Relaxed structures from a DFT study of Er on Zn's site in Zn4SeS3 (P-43m)

They can include metastable forms and reference structures, such as a clean host or a free molecule. Learned potentials proposed many of the starting structures, and made any amorphous part.

A periodic cell (ErS18Se6Zn23, charge +1), relaxed in r2SCAN:
48
Lattice="-5.4591 -5.4591 5.4591 -5.4591 5.4591 5.4591 -5.4591 0 -10.9182" pbc="T T T"
Zn -6.932 1.376 -6.814
S -8.066 -2.587 -5.611
Se -5.431 0.024 -5.481
S -8.212 2.732 -5.442
Zn -9.517 1.382 -4.06
Er -9.463 -4.022 -4.021
Zn -6.796 -1.337 -4.038
S -10.896 2.734 -2.756
S -5.46 -2.726 -2.726
S -8.185 -0.001 -2.727
S -2.736 -0.017 -2.746
S -5.428 2.692 -2.72
S -11.057 -2.598 -2.614
Zn -12.258 1.38 -1.468
Zn -4.054 -1.398 -1.397
Zn -6.85 1.392 -1.393
Zn -6.791 -4.04 -1.333
Zn -9.5 -1.34 -1.342
Zn -9.528 3.974 -1.329
S -8.184 -2.724 -0.006
Se -10.929 0.024 0.032
Se -5.457 -0.012 -0.01
S -8.176 2.687 0.033
Zn -9.492 -4.06 1.395
Zn -12.249 -1.481 1.387
Zn -6.865 -1.382 1.392
Zn -9.508 1.392 1.437
Zn -4.074 1.407 1.365
Zn -6.858 4.046 1.407
S -5.476 -2.722 2.716
S -8.187 -0.009 2.738
S -2.73 0.024 2.689
S -5.459 2.705 2.716
S -13.513 -0.152 2.864
Zn -6.914 -4.028 4.003
Zn -9.519 -1.398 4.05
Zn -4.1 -1.336 3.978
Zn -4.045 4.013 4.01
Zn -6.865 1.398 4.054
S -8.195 -2.725 5.447
Se -5.552 5.378 5.365
Se -10.9 -0.026 5.485
Se -5.464 0.003 5.452
S -8.203 2.711 5.452
Zn -6.934 -1.335 6.821
Zn -9.538 1.411 6.859
Zn -6.908 4.014 6.871
S -8.217 0.025 8.195

A periodic cell (ErS18Se6Zn23, charge -1), relaxed in r2SCAN:
48
Lattice="-5.4591 -5.4591 5.4591 -5.4591 5.4591 5.4591 -5.4591 0 -10.9182" pbc="T T T"
Zn -6.892 1.32 -6.777
S -8.034 -2.649 -5.714
S -8.203 2.738 -5.487
Se -5.505 -0.072 -5.385
Se -10.897 -0.005 -5.443
Zn -9.502 1.456 -4.063
Zn -4.072 1.335 -4.034
Er -9.338 -3.954 -3.933
Zn -7.033 -1.612 -3.8
S -11.171 -2.66 -2.669
S -2.707 -0.02 -2.709
S -8.144 0.178 -2.728
S -10.909 2.74 -2.747
Zn -9.016 -1.847 -1.841
Zn -7.199 -3.682 -1.734
Zn -12.19 1.279 -1.462
Zn -4.002 -1.4 -1.362
Zn -6.824 1.484 -1.373
Zn -9.549 3.975 -1.282
Se -10.802 -0.118 -0.109
Se -5.468 -0.019 -0.002
S -8.158 2.701 0.075
S -8.176 -2.725 0.219
Zn -12.173 -1.48 1.311
Zn -1.424 -1.422 1.42
Zn -9.518 1.296 1.353
Zn -4.082 1.414 1.357
Zn -6.812 4.12 1.36
Zn -6.847 -1.373 1.479
S -2.743 0.03 2.686
S -10.732 2.712 2.729
S -5.462 2.729 2.706
S -10.847 -2.744 2.753
S -5.446 -2.732 2.751
S -13.525 -0.301 2.815
S -8.164 0.016 2.779
Zn -6.893 -4.033 4.038
Zn -4.073 -1.347 3.988
Zn -4.056 4.042 4.019
Zn -9.573 -1.315 4.092
Zn -6.844 1.415 4.072
S -8.23 -2.71 5.422
Se -11.026 0.105 5.366
Se -5.52 5.408 5.407
S -8.177 2.704 5.494
Zn -6.969 -1.348 6.812
Zn -9.602 1.37 6.802
S -8.245 0.029 8.162

A periodic cell (ErS18Se6Zn23, charge -3), relaxed in r2SCAN:
48
Lattice="-5.4591 -5.4591 5.4591 -5.4591 5.4591 5.4591 -5.4591 0 -10.9182" pbc="T T T"
Zn -6.893 1.335 -6.925
S -7.972 -2.468 -5.595
Se -5.315 0.076 -5.567
S -8.219 2.563 -5.512
Zn -6.694 -1.249 -4.065
Er -9.22 -4.128 -3.992
Zn -9.547 1.407 -4.005
Zn -12.338 3.919 -3.972
S -11.156 -2.698 -2.82
S -8.093 0.074 -2.769
S -2.729 -0.059 -2.732
S -10.964 2.624 -2.686
Zn -9.039 -1.946 -1.896
Zn -7.297 -3.651 -1.779
Zn -4.032 -1.429 -1.381
Zn -6.799 1.454 -1.412
Zn -9.554 3.839 -1.368
Zn -14.502 -0.852 -0.852
Zn -12.686 0.851 -0.824
Se -10.563 -0.179 -0.195
Se -5.455 -0.028 0.011
Se -0.222 -0.047 0.01
S -8.138 2.664 0.066
S -8.086 -2.717 0.295
Zn -12.501 -1.109 0.935
Zn -9.495 1.284 1.359
Zn -4.138 1.453 1.414
Zn -6.765 4.059 1.374
Zn -9.492 -4.034 1.485
Zn -6.816 -1.351 1.542
S -10.802 2.747 2.648
S -10.924 -2.734 2.685
S -2.777 -0.021 2.655
S -5.428 -2.749 2.814
S -8.176 0.018 2.82
S -5.435 2.784 2.754
S -13.449 -0.404 2.914
Zn -6.957 -4.051 4.025
Zn -9.667 -1.363 4.038
Zn -6.824 1.476 4.024
Zn -4.065 -1.336 4.054
S -8.306 -2.726 5.381
Se -11.053 0.104 5.351
Se -5.485 0.007 5.453
S -8.217 2.695 5.479
Zn -7 -1.383 6.746
Zn -9.633 1.355 6.792
S -8.233 0.035 8.035

A periodic cell (ErS18Se6Zn23, charge -2, atomic moments summing to 0.6 μB), relaxed in r2SCAN with forces of up to 0.12 eV/Å left:
48
Lattice="-5.4591 -5.4591 5.4591 -5.4591 5.4591 5.4591 -5.4591 0 -10.9182" pbc="T T T"
Zn -6.857 1.305 -6.808
S -7.981 -2.696 -5.845
Se -10.866 -0.025 -5.46
S -8.193 2.712 -5.53
Se -5.534 -0.093 -5.37
Zn -9.473 1.452 -4.075
Zn -12.301 4.06 -4.054
Zn -4.09 1.315 -4.046
Er -9.232 -3.883 -3.901
Zn -7.217 -1.68 -3.734
S -10.881 2.743 -2.781
S -11.16 -2.664 -2.686
S -2.721 -0.021 -2.681
S -8.149 0.253 -2.666
Zn -9.034 -1.858 -1.843
Zn -7.271 -3.733 -1.666
Zn -12.171 1.242 -1.535
Zn -4.031 -1.423 -1.362
Zn -6.834 1.538 -1.339
Zn -9.553 4.013 -1.302
Se -10.79 -0.112 -0.113
Se -5.477 -0.009 0.009
S -8.182 2.737 0.105
S -8.191 -2.694 0.278
Zn -12.167 -1.513 1.274
Zn -9.559 1.334 1.378
Zn -4.082 1.42 1.358
Zn -6.832 4.13 1.391
Zn -6.866 -1.345 1.515
S -5.458 -2.725 2.746
S -2.737 0.031 2.656
S -5.458 2.742 2.717
S -10.839 -2.748 2.756
S -13.484 -0.368 2.779
S -8.174 0.056 2.805
S -10.792 2.707 2.761
Zn -6.876 -4.051 4.049
Zn -4.032 -1.384 3.969
Zn -9.58 -1.311 4.08
Zn -6.827 1.423 4.101
S -8.238 -2.716 5.403
Se -11.034 0.098 5.382
Se -5.472 5.443 5.418
S -8.168 2.722 5.506
Zn -6.942 -1.383 6.787
Zn -9.603 1.385 6.804
S -8.242 -0.001 8.103
Zn -9.5 -1.398 9.48

A periodic cell (ErS18Se6Zn23, atomic moments summing to 0.6 μB), relaxed in r2SCAN:
48
Lattice="-5.4591 -5.4591 5.4591 -5.4591 5.4591 5.4591 -5.4591 0 -10.9182" pbc="T T T"
Zn -6.943 1.332 -6.801
S -8.047 -2.608 -5.702
Se -10.915 -0.004 -5.457
S -8.222 2.726 -5.47
Se -10.907 -5.436 -5.446
Se -5.469 -0.025 -5.437
Zn -9.512 1.416 -4.058
Zn -6.889 -1.444 -3.975
Er -9.282 -3.848 -3.839
S -10.915 2.725 -2.757
S -2.705 -0.014 -2.72
S -8.181 0.055 -2.73
S -5.409 2.692 -2.723
S -11.164 -2.615 -2.618
Zn -6.946 -3.952 -1.479
Zn -9.426 -1.47 -1.458
Zn -12.25 1.323 -1.487
Zn -4.023 -1.398 -1.384
Zn -6.855 1.431 -1.397
Zn -9.556 3.948 -1.313
Se -10.88 -0.037 -0.025
Se -5.47 -0.013 -0.01
S -8.194 -2.73 0.078
S -8.171 2.692 0.056
Zn -12.231 -1.512 1.345
Zn -9.501 -4.101 1.42
Zn -6.866 -1.385 1.428
Zn -1.4 -1.396 1.396
Zn -9.508 1.363 1.416
Zn -4.088 1.419 1.365
Zn -6.839 4.079 1.387
S -5.473 -2.733 2.722
S -2.748 0.023 2.674
S -10.847 2.732 2.732
S -5.462 2.734 2.722
S -13.524 -0.273 2.845
S -8.18 0.002 2.757
Zn -4.102 -1.342 3.965
Zn -4.075 4.063 4.045
Zn -6.87 -4.054 4.055
Zn -9.549 -1.369 4.058
Zn -6.855 1.412 4.063
S -8.223 -2.724 5.426
Se -10.967 0.046 5.412
S -8.175 2.727 5.474
Zn -6.97 -1.343 6.803
Zn -9.563 1.411 6.822
S -8.248 0.025 8.164

A periodic cell (ErS18Se6Zn23, charge -1), relaxed in r2SCAN with forces of up to 0.11 eV/Å left:
48
Lattice="-5.4591 -5.4591 5.4591 -5.4591 5.4591 5.4591 -5.4591 0 -10.9182" pbc="T T T"
Zn -6.939 1.333 -6.838
S -8.021 -2.63 -5.662
Se -5.439 -0.003 -5.482
S -8.235 2.7 -5.496
Zn -9.525 1.41 -4.062
Zn -6.847 -1.418 -3.988
Zn -4.054 1.348 -3.995
Er -9.336 -3.963 -3.904
S -8.161 0.078 -2.759
S -11.216 -2.657 -2.709
S -2.739 -0.061 -2.699
S -10.944 2.689 -2.743
S -5.443 2.675 -2.706
Zn -9.034 -1.931 -1.826
Zn -7.281 -3.702 -1.722
Zn -4.057 -1.438 -1.367
Zn -12.226 1.251 -1.429
Zn -6.878 1.423 -1.377
Zn -9.547 3.926 -1.338
Se -10.789 -0.168 -0.138
Se -5.501 -0.045 0.014
S -8.204 2.665 0.066
S -8.179 -2.705 0.288
Zn -12.188 -1.517 1.277
Zn -6.852 4.092 1.349
Zn -9.579 1.286 1.363
Zn -4.113 1.395 1.366
Zn -6.866 -1.366 1.55
S -2.783 -0.007 2.689
S -10.831 2.72 2.703
S -5.496 2.718 2.706
S -5.469 -2.758 2.792
S -13.532 -0.356 2.777
S -8.227 0.024 2.804
Zn -4.097 -1.373 4.025
Zn -4.094 4.031 4.027
Zn -6.933 -4.064 4.057
Zn -9.641 -1.337 4.091
Zn -6.892 1.425 4.076
Se -11.098 0.11 5.347
S -8.283 -2.725 5.417
Se -5.544 5.396 5.438
Se -5.488 -0.006 5.465
S -8.232 2.686 5.508
Zn -7.022 -1.352 6.797
Zn -9.658 1.346 6.813
Zn -6.914 4.008 6.888
S -8.283 0.022 8.171

A periodic cell (ErS18Se6Zn23, charge -1), relaxed in r2SCAN:
48
Lattice="-5.4591 -5.4591 5.4591 -5.4591 5.4591 5.4591 -5.4591 0 -10.9182" pbc="T T T"
Zn -6.901 1.317 -6.743
S -8.053 -2.658 -5.718
S -8.207 2.762 -5.472
Se -5.554 -0.093 -5.353
Se -10.891 -0.001 -5.443
Zn -4.106 1.318 -4.056
Zn -9.513 1.476 -4.057
Er -9.367 -3.947 -3.925
Zn -7.199 -1.758 -3.641
S -2.711 0.004 -2.715
S -8.157 0.213 -2.712
S -10.912 2.763 -2.738
S -11.175 -2.65 -2.637
Zn -9.107 -1.748 -1.754
Zn -7.187 -3.683 -1.723
Zn -12.19 1.296 -1.464
Zn -3.989 -1.389 -1.369
Zn -6.82 1.502 -1.366
Zn -9.575 4.002 -1.247
Se -10.804 -0.099 -0.094
Se -5.458 -0.008 -0.009
S -8.155 2.72 0.081
S -8.191 -2.733 0.196
Zn -12.18 -1.46 1.334
Zn -1.425 -1.403 1.425
Zn -9.503 1.311 1.363
Zn -4.081 1.424 1.361
Zn -6.813 4.135 1.372
Zn -6.847 -1.366 1.452
S -5.455 -2.717 2.74
S -2.744 0.045 2.691
S -10.714 2.713 2.742
S -5.458 2.741 2.711
S -10.842 -2.732 2.753
S -13.542 -0.278 2.837
S -8.155 0.013 2.777
Zn -6.895 -4.019 4.032
Zn -4.07 -1.345 3.982
Zn -9.566 -1.31 4.096
Zn -6.84 1.42 4.073
S -8.219 -2.699 5.431
Se -11.02 0.108 5.369
Se -5.525 5.417 5.395
S -8.17 2.715 5.496
Zn -6.957 -1.334 6.817
Zn -9.602 1.386 6.8
S -8.24 0.043 8.156
Zn -9.506 -1.402 9.475

A periodic cell (ErS36Se12Zn47, charge +1), relaxed in r2SCAN with forces of up to 0.11 eV/Å left:
96
Lattice="5.4591 10.9182 5.4591 5.4591 5.4591 -10.9182 -5.4591 10.9182 -5.4591" pbc="T T T"
Zn 1.381 14.888 -12.249
Se 0.002 10.917 -10.918
S 2.76 13.617 -10.892
Se 0.009 16.375 -10.917
S 2.739 19.111 -10.911
Zn 3.972 9.583 -9.538
Zn 1.404 12.312 -9.52
Zn -1.406 14.969 -9.537
Zn 4.069 14.975 -9.5
Zn 1.408 17.776 -9.507
Zn 4.068 20.454 -9.505
S 2.699 10.942 -8.161
S 5.465 13.639 -8.183
S 0.027 13.666 -8.221
S 2.742 16.384 -8.189
S 5.459 19.109 -8.191
S 2.723 21.837 -8.187
S 5.453 24.551 -8.18
S 5.311 8.314 -8.054
Zn 1.379 9.509 -6.865
Zn -1.323 12.287 -6.941
Zn 1.411 14.988 -6.866
Zn 6.849 14.977 -6.858
Zn 4.069 17.782 -6.856
Zn 1.389 20.434 -6.869
Zn 6.844 20.438 -6.871
Zn 3.977 6.826 -6.784
Zn 6.878 9.587 -6.781
Zn 4.055 12.333 -6.85
Zn 4.045 23.217 -6.848
S -2.595 13.775 -5.608
Se -0.001 5.457 -5.457
S 8.177 13.639 -5.455
S 2.717 13.65 -5.459
Se 0.034 16.412 -5.475
Se 5.456 16.376 -5.458
S 2.733 19.116 -5.473
S 8.177 19.109 -5.463
S 2.696 8.205 -5.435
Se 0 10.916 -5.45
Se 5.443 10.952 -5.424
Zn 1.396 6.852 -4.057
Zn -1.331 9.429 -4.078
Zn 4.049 9.526 -4.051
Zn 1.41 12.316 -4.051
Zn 4.05 14.975 -4.07
Zn 1.427 17.79 -4.062
Zn 6.849 17.772 -4.059
Zn 4.061 20.427 -4.08
Zn 6.855 12.331 -4.032
Er -4.007 12.38 -4.008
Zn 9.472 14.932 -4.021
Zn -1.322 15.047 -4.04
S 2.755 5.484 -2.761
S -2.727 5.453 -2.727
S 0.025 8.157 -2.699
S 5.458 8.193 -2.742
S 2.729 10.924 -2.718
S 0.007 13.652 -2.721
S 5.445 13.656 -2.725
S -2.718 16.381 -2.717
S 2.732 16.377 -2.735
S 8.173 16.373 -2.724
S 0.004 19.1 -2.741
S 5.454 19.103 -2.737
S 2.737 21.833 -2.743
S -2.604 10.775 -2.604
Zn 1.379 4.124 -1.488
Zn -1.396 6.832 -1.394
Zn 4.067 6.874 -1.405
Zn 1.417 9.516 -1.391
Zn 4.061 12.322 -1.39
Zn 1.412 14.995 -1.392
Zn 6.838 14.967 -1.397
Zn -1.378 17.785 -1.378
Zn 4.069 17.758 -1.414
Zn 1.439 20.392 -1.445
Zn -1.322 12.331 -1.322
Se 0.008 5.445 0.008
S 2.734 8.18 0.006
Se 0.036 10.899 0.037
Se 5.46 10.917 -0.003
S 8.181 13.644 -0.004
S 2.726 13.65 -0.001
Se 0.011 16.382 0.012
S 2.738 19.091 -0.005
Zn 1.407 6.857 1.407
Zn 4.059 9.518 1.389
Zn 1.412 12.328 1.412
Zn 6.858 12.313 1.393
Zn 4.047 14.979 1.385
Zn 1.411 17.773 1.411
S 2.723 10.909 2.724
S 5.453 13.649 2.718
Zn 4.013 12.346 4.015
Se 5.379 10.832 5.38

A periodic cell (ErS36Se12Zn47, charge -1), relaxed in r2SCAN:
96
Lattice="5.4591 10.9182 5.4591 5.4591 5.4591 -10.9182 -5.4591 10.9182 -5.4591" pbc="T T T"
Zn 1.903 19.986 -12.753
Zn 3.722 18.149 -12.633
Zn 4.08 23.304 -12.284
Zn 1.372 14.864 -12.249
S 2.757 13.607 -10.884
Se 0.016 16.374 -10.915
Se 5.458 21.832 -10.917
S 2.73 19.126 -10.687
Zn 4.094 15.044 -9.559
Zn 6.784 17.721 -9.59
Zn 3.959 9.571 -9.543
Zn 1.413 12.307 -9.511
Zn 6.842 12.379 -9.52
Zn -1.397 14.973 -9.531
Zn 1.386 17.762 -9.434
Zn 4.075 20.476 -9.435
S 2.705 10.942 -8.164
S 0.039 13.664 -8.226
S 5.425 13.669 -8.2
S 2.719 16.342 -8.156
S 8.15 16.369 -8.225
S 5.479 19.092 -8.179
S 2.698 21.867 -8.166
S 5.434 24.532 -8.182
S 5.197 8.259 -8.101
Zn -1.306 12.267 -6.968
Zn 1.4 9.504 -6.869
Zn 6.846 14.961 -6.876
Zn 4.045 17.77 -6.878
Zn 9.475 17.759 -6.898
Zn 1.384 20.422 -6.876
Zn 6.846 20.425 -6.871
Zn 3.965 6.816 -6.779
Zn 4.138 12.263 -6.811
Zn 1.382 14.988 -6.801
Zn 4.027 23.221 -6.841
S -2.611 13.733 -5.723
Se 5.57 10.791 -5.581
Se 0.009 10.907 -5.456
S 2.756 13.621 -5.487
Se 10.856 16.314 -5.51
Se 5.443 16.362 -5.469
S 2.707 19.084 -5.471
S 8.169 19.092 -5.477
Se 5.459 21.831 -5.456
S 2.699 8.203 -5.425
S 8.155 13.651 -5.435
Se -0.087 16.282 -5.386
Zn 1.414 6.848 -4.055
Zn -1.316 9.385 -4.104
Zn 4.136 9.559 -4.111
Zn 6.779 12.247 -4.125
Zn 1.478 12.288 -4.071
Zn 4.041 14.955 -4.07
Zn 1.348 17.721 -4.109
Zn 6.851 17.744 -4.073
Zn 4.053 20.401 -4.09
Zn 9.48 14.945 -4.038
Er -3.906 12.445 -3.929
Zn -1.593 14.779 -3.808
S 2.757 5.481 -2.757
S 0.015 19.111 -2.756
S 2.738 21.811 -2.756
S -2.724 5.454 -2.723
S 0.041 8.139 -2.705
S 5.419 8.172 -2.696
S -2.632 10.629 -2.657
S 2.758 10.879 -2.74
S 0.171 13.644 -2.743
S 5.443 13.626 -2.745
S 8.159 16.349 -2.713
S 2.736 16.384 -2.749
S 5.468 19.096 -2.747
Zn 1.374 4.118 -1.502
Zn -1.383 6.844 -1.384
Zn 1.355 9.586 -1.367
Zn 4.035 12.311 -1.418
Zn 6.827 14.94 -1.405
Zn 1.449 14.984 -1.383
Zn 4.072 17.753 -1.433
Zn 1.408 20.412 -1.432
Zn 4.073 6.833 -1.333
Se -0.125 11.019 -0.125
Se 0.016 5.438 0.015
S 2.704 8.213 -0.022
Se 5.442 10.909 -0.011
S 2.732 13.629 0.016
S 8.173 13.643 0.015
Se 5.459 16.369 0
S 2.733 19.07 -0.032
Zn 4.038 9.506 1.389
Zn 6.844 12.29 1.39
Zn 4.042 14.965 1.387
Zn 1.398 17.757 1.398
S 2.747 5.639 2.736
S 5.442 13.634 2.715

A periodic cell (ErS36Se12Zn47, atomic moments summing to 0.6 μB), relaxed in r2SCAN:
96
Lattice="5.4591 10.9182 5.4591 5.4591 5.4591 -10.9182 -5.4591 10.9182 -5.4591" pbc="T T T"
Zn 3.979 17.885 -12.396
Zn 1.363 14.858 -12.247
S 2.75 13.594 -10.89
Se 0.004 16.373 -10.923
Se 5.448 21.839 -10.925
S 2.723 19.112 -10.844
Zn 3.953 9.577 -9.551
Zn 1.39 12.289 -9.531
Zn -1.407 14.968 -9.536
Zn 4.067 14.998 -9.534
Zn 1.399 17.768 -9.488
Zn 4.064 20.452 -9.493
S 2.693 10.941 -8.168
S 0.026 13.654 -8.236
S 5.445 13.651 -8.198
S 2.723 16.36 -8.183
S 5.461 19.1 -8.195
S 2.709 21.841 -8.191
S 8.182 21.824 -8.192
S 5.442 24.538 -8.195
S 5.21 8.297 -8.067
Zn -1.327 12.272 -6.966
Zn 1.382 9.507 -6.869
Zn 6.948 9.455 -6.917
Zn 4.085 12.301 -6.851
Zn 1.39 14.967 -6.852
Zn 6.848 14.972 -6.875
Zn 4.048 17.775 -6.877
Zn 1.385 20.43 -6.874
Zn 6.849 20.421 -6.872
Zn 4.029 23.227 -6.865
Zn 3.951 6.813 -6.784
S -2.598 13.765 -5.705
Se -0.002 10.909 -5.457
Se 5.497 10.877 -5.492
S 2.738 13.636 -5.473
S 8.175 13.658 -5.455
Se 5.446 16.367 -5.477
Se 10.914 16.377 -5.458
S 2.719 19.101 -5.48
S 8.168 19.09 -5.47
Se 5.445 21.825 -5.48
S 2.682 8.199 -5.43
Se -0.017 16.347 -5.439
Zn 1.386 6.832 -4.072
Zn -1.332 9.398 -4.098
Zn 4.076 9.514 -4.076
Zn 1.43 12.309 -4.065
Zn 6.834 12.303 -4.081
Zn 4.048 14.97 -4.07
Zn 9.502 14.966 -4.057
Zn 1.385 17.768 -4.086
Zn 6.831 17.761 -4.07
Zn 4.045 20.422 -4.082
Zn -1.433 14.934 -3.975
Er -3.849 12.527 -3.848
S 2.745 5.481 -2.769
S 2.726 16.382 -2.75
S 2.719 21.826 -2.756
S 0.029 8.136 -2.712
S 5.445 8.175 -2.727
S 2.733 10.899 -2.742
S 5.439 13.632 -2.744
S 0.076 13.654 -2.731
S 8.16 16.36 -2.735
S 0.004 19.115 -2.745
S 5.446 19.104 -2.744
S -2.618 10.657 -2.618
Zn 1.367 4.118 -1.504
Zn -1.397 6.825 -1.399
Zn 4.064 6.844 -1.383
Zn 1.385 9.534 -1.397
Zn 4.04 12.312 -1.414
Zn 1.428 14.996 -1.388
Zn 6.832 14.954 -1.416
Zn -1.396 17.816 -1.394
Zn 4.051 17.763 -1.426
Zn 1.395 20.43 -1.418
Se 0.01 5.438 0.009
S 2.719 8.19 -0.014
Se 5.442 10.91 -0.014
Se -0.045 10.954 -0.048
S 2.728 13.64 0.002
S 8.172 13.648 -0.006
Se 5.443 16.361 -0.014
S 2.718 19.083 -0.023
Zn 1.398 6.884 1.399
Zn 4.044 9.512 1.387
Zn 1.373 12.299 1.372
Zn 6.842 12.302 1.376
Zn 4.046 14.966 1.391
Zn 1.396 17.757 1.395
S 2.734 5.521 2.732
S 2.715 10.914 2.714
S 5.447 13.633 2.711
Zn 4.039 12.309 4.04

A periodic cell (ErS36Se12Zn47, charge -1), relaxed in r2SCAN:
96
Lattice="5.4591 10.9182 5.4591 5.4591 5.4591 -10.9182 -5.4591 10.9182 -5.4591" pbc="T T T"
Er 1.569 17.89 -14.804
S 2.738 10.901 -13.637
Zn 1.92 19.921 -12.711
Zn 3.67 18.14 -12.632
Zn 4.082 23.247 -12.287
Zn 1.387 14.85 -12.244
Se 0.017 10.911 -10.902
Se 5.474 10.89 -10.893
S 2.768 13.594 -10.872
S -2.722 13.653 -10.875
Se 0.044 16.374 -10.908
Se 5.458 21.803 -10.897
S 2.749 19.119 -10.611
Zn 4.13 15.027 -9.571
Zn 6.785 17.715 -9.585
Zn 3.957 9.558 -9.539
Zn 1.427 12.3 -9.496
Zn 6.869 12.334 -9.499
Zn -1.36 14.986 -9.51
Zn 6.853 23.2 -9.518
Zn 1.399 17.753 -9.402
Zn 4.088 20.458 -9.382
S 5.451 13.645 -8.199
S 0.05 13.651 -8.205
S 2.756 16.321 -8.158
S 8.153 16.357 -8.216
S 5.442 24.522 -8.173
S 5.184 8.25 -8.104
S 2.713 10.93 -8.148
S 5.502 19.073 -8.147
S 2.718 21.864 -8.123
Zn -1.31 12.26 -6.943
Zn 6.862 14.936 -6.865
Zn 4.071 17.74 -6.859
Zn 9.48 17.746 -6.886
Zn 1.394 20.413 -6.852
Zn 6.861 20.42 -6.85
Zn 3.976 6.802 -6.779
Zn 1.417 9.488 -6.847
Zn 4.158 12.244 -6.807
Zn 1.442 14.951 -6.823
Zn 4.045 23.233 -6.813
S -2.576 13.751 -5.666
Se 5.598 10.777 -5.581
S 2.776 13.599 -5.469
Se 5.46 16.329 -5.45
Se 10.87 16.311 -5.494
Se 0.017 16.358 -5.46
S 2.74 19.08 -5.463
S 8.173 19.075 -5.467
S 2.716 8.184 -5.409
Se 0.013 10.89 -5.443
S 8.174 13.617 -5.435
Zn -1.315 9.343 -4.118
Zn 4.147 9.56 -4.114
Zn 6.806 12.215 -4.106
Zn 1.468 12.286 -4.053
Zn 1.408 17.744 -4.07
Zn 6.854 17.734 -4.063
Zn 4.078 20.396 -4.08
Zn 1.421 6.838 -4.044
Zn 4.067 14.92 -4.044
Zn 9.488 14.931 -4.035
Zn -1.374 14.964 -3.983
S 0.13 13.655 -2.758
S 2.765 5.471 -2.737
S 0.05 8.124 -2.697
S 5.427 8.181 -2.69
S -2.621 10.574 -2.674
S 2.764 10.873 -2.732
S 5.467 13.593 -2.724
S 8.164 16.331 -2.706
S 2.748 16.354 -2.738
S 0.017 19.087 -2.744
S 5.478 19.085 -2.729
S 2.748 21.8 -2.741
Zn 1.383 4.103 -1.468
Zn -1.384 6.83 -1.386
Zn 4.059 6.867 -1.353
Zn 1.355 9.581 -1.362
Zn 4.058 12.278 -1.396
Zn 6.835 14.927 -1.385
Zn 1.441 14.961 -1.375
Zn 4.079 17.731 -1.424
Zn 1.404 20.4 -1.422
Se -0.123 11.029 -0.134
S 2.704 8.204 -0.005
Se 5.465 10.898 0.024
S 2.742 13.613 0.018
Se 5.464 16.356 0.013
S 2.728 19.042 -0.039
Zn 4.043 9.493 1.402
Zn 6.867 12.302 1.415
Zn 4.046 14.953 1.395
S 2.784 5.547 2.715
S 5.451 13.629 2.736

A periodic cell (ErS36Se12Zn47, charge -1), relaxed in r2SCAN:
96
Lattice="5.4591 10.9182 5.4591 5.4591 5.4591 -10.9182 -5.4591 10.9182 -5.4591" pbc="T T T"
Zn 1.811 20.093 -12.667
Zn 1.372 14.859 -12.241
Se 0.006 10.911 -10.918
S -2.737 13.639 -10.901
S 2.76 13.603 -10.882
Se 0.019 16.371 -10.91
S 2.728 19.107 -10.722
Zn 4.093 15.044 -9.558
Zn 3.963 9.574 -9.54
Zn 1.415 12.308 -9.507
Zn -1.388 14.965 -9.517
Zn 4.074 20.461 -9.455
Zn 1.39 17.753 -9.432
S 0.023 8.18 -8.197
S 2.709 10.941 -8.158
S 0.047 13.658 -8.217
S 5.429 13.672 -8.204
S 2.72 16.337 -8.153
S 5.477 19.091 -8.184
S 2.704 21.853 -8.173
S 5.439 24.531 -8.181
S 5.198 8.263 -8.082
Zn -1.306 12.266 -6.961
Zn 1.41 9.507 -6.852
Zn 6.848 14.963 -6.878
Zn 4.046 17.769 -6.88
Zn 1.39 20.414 -6.873
Zn 6.848 20.423 -6.874
Zn 3.961 6.806 -6.769
Zn 4.142 12.268 -6.817
Zn 1.366 15.003 -6.782
Zn 4.028 23.215 -6.844
S -2.619 13.723 -5.726
Se 5.569 10.792 -5.571
Se 0.005 5.451 -5.458
S 2.765 13.622 -5.49
Se 5.448 16.364 -5.47
S 2.714 19.08 -5.471
S 8.176 19.093 -5.475
S 2.705 8.198 -5.415
Se 0.013 10.91 -5.446
S 8.16 13.658 -5.433
Se -0.108 16.25 -5.351
Zn -1.315 9.398 -4.091
Zn 4.138 9.545 -4.096
Zn 6.793 12.25 -4.123
Zn 1.486 12.295 -4.072
Zn 4.046 14.955 -4.071
Zn 1.339 17.708 -4.128
Zn 6.854 17.744 -4.073
Zn 4.07 20.39 -4.094
Zn 1.415 6.848 -4.046
Zn 9.487 14.949 -4.039
Er -3.92 12.451 -3.926
Zn -1.749 14.63 -3.648
S 2.766 5.481 -2.755
S 2.746 16.393 -2.756
S 0.029 19.116 -2.76
S 2.754 21.806 -2.763
S -2.718 5.45 -2.722
S 0.041 8.143 -2.7
S 5.43 8.164 -2.696
S 2.766 10.879 -2.741
S 5.45 13.621 -2.748
S 0.202 13.65 -2.732
S 8.162 16.348 -2.712
S -2.639 10.644 -2.645
Zn -1.708 12.68 -1.712
Zn 1.381 4.117 -1.501
Zn -1.38 6.84 -1.383
Zn 1.364 9.584 -1.367
Zn 4.042 12.309 -1.416
Zn 6.83 14.935 -1.399
Zn 1.467 15.002 -1.382
Zn 4.079 17.753 -1.435
Zn -1.363 17.863 -1.366
Zn 1.431 20.404 -1.438
Zn 4.105 6.808 -1.319
Se -0.119 11.015 -0.121
Se 0.021 5.437 0.018
S 2.718 8.212 -0.032
Se 5.451 10.905 -0.013
S 2.738 13.63 0.017
Se 0.003 16.376 0.002
S 2.743 19.071 -0.023
Zn 1.33 12.261 1.328
Zn 1.393 6.928 1.39
Zn 4.043 9.504 1.387
Zn 6.851 12.285 1.392
Zn 4.049 14.963 1.386
Zn 1.404 17.755 1.401
S 2.75 5.67 2.747
S 2.698 10.91 2.696
S 5.447 13.633 2.714
Zn 4.025 12.303 4.022
Se 5.409 10.848 5.401
